r²SCAN+U run on layered perovskite Rb₂NiF₄ finished: V/N = 16.4 Å^3/atom
r2SCAN run on SrNb₃O₆ (P6₃22), spin polarization neglected finished: V/N = 14.1 Å^3/atom
PBE run on LaCuTeSe (P2₁/c) finished: V/N = 25.3 Å^3/atom
r²SCAN+U run on Hg₂WO₄ (mercurous tungstate) (Pc) finished: V/N = 15.9 Å^3/atom